First-principles data

We ran r²SCAN on Hf$_2$PdCu (space group P4/mmm, tetragonal) and found that its absorption of a small sphere in water (400 to 700 nm) is 27 μm²/μm³ and its absorption of a small sphere in water (700 to 1350 nm) is 4.8 μm²/μm³. When ScNiRhAl (space group F-43m) is calculated with r²SCAN, the absorption of a small sphere in water (400 to 700 nm) is 18 μm²/μm³ and the absorption of a small sphere in water (700 to 1350 nm) is 7.7 μm²/μm³. We ran r²SCAN on Mg$_8$Pd$_2$Zn (space group Cm, monoclinic) and found that its absorption of a small sphere in water (400 to 700 nm) is 14 μm²/μm³ and its absorption of a small sphere in water (700 to 1350 nm) is 3.2 μm²/μm³. When Sc$_4$GaSiN$_2$ (space group P$\bar{6}$m2, hexagonal) is calculated with r²SCAN, the absorption of a small sphere in water (400 to 700 nm) is 22 μm²/μm³ and the absorption of a small sphere in water (700 to 1350 nm) is 4.8 μm²/μm³. When LaPdSiN (space group P4/nmm, tetragonal) is calculated with r²SCAN, the absorption of a small sphere in water (400 to 700 nm) is 17 μm²/μm³ and the absorption of a small sphere in water (700 to 1350 nm) is 15 μm²/μm³. When MgPtAgIn (space group F$\bar{4}$3m, cubic) is calculated with r²SCAN, the absorption of a small sphere in water (400 to 700 nm) is 24 μm²/μm³ and the absorption of a small sphere in water (700 to 1350 nm) is 2.0 μm²/μm³. We ran r²SCAN on Hf$_5$AuSb$_3$ (space group P6$_3$/mcm, hexagonal) and found that its absorption of a small sphere in water (400 to 700 nm) is 15 μm²/μm³ and its absorption of a small sphere in water (700 to 1350 nm) is 4.9 μm²/μm³. We ran r²SCAN on ErPt$_2$Si (space group Pnma, orthorhombic) and found that its absorption of a small sphere in water (400 to 700 nm) is 14 μm²/μm³ and its absorption of a small sphere in water (700 to 1350 nm) is 5.3 μm²/μm³.